{"formula": "Be4SbO7", "sg": "F-43m", "xc": "r²SCAN", "ρ [g cm⁻³]": 3.98, "energy above the lowest-energy combination of other phases [meV per atom]": 49, "cohesive energy [eV atom⁻¹]": 5.46, "electronic density of states at the Fermi level N(E_F) [per eV per atom]": 0.30}
{"formula": "Cu64O", "sg": "Amm2", "xc": "r²SCAN", "modulus of rigidity (G) [GPa]": 51, "elastic modulus [GPa]": 138}
{"formula": "InI3", "sg": "Fddd, orthorhombic", "xc": "r²SCAN", "total magnetic moment per atom [μ_B/atom]": 0.00}
{"formula": "Re3W6Ti", "sg": "P4/mmm, tetragonal", "xc": "r²SCAN", "total magnetic moment per atom [μ_B/atom]": 0.00}